| Crystal | Symmetry | Case | Theory | Relative energy per cell of 14 atoms (reference spin state: largest moment 0.42 μB, sum of moments 0.27 μB) [eV] |
|---|---|---|---|---|
| HfN | No. 225 | unsupported nanowire of diameter 0.8 nm with its axis along [110], made, 14 atoms per unit cell, composition Hf$_{7}$N$_{7}$, competing magnetic state with local moments up to 0.37 μ_B summing to 0.41 μ_B | RPBE on rescaled r2SCAN geometries | 0.014 |